vdW-DF3-opt1 gives the point defect Ga_{B} (next to 2 As and 2 Sb) in As2 B5 P2 Sb1 [Imm2, orthorhombic] (on 1 of 25 sublattice sites) (remark: doubtful: it includes the strain energy of another functional's geometry) a substitution energy E_sub of 1.20 eV.
GGA-PBEsol gives the point defect Hg_{Mg}⁰ in ordered Mg0.25Hg0.75Se0.5Te0.5 [Cmm2, orthorhombic] (32-atom supercell, referenced to the pure elements) a formation energy of 1.59 eV.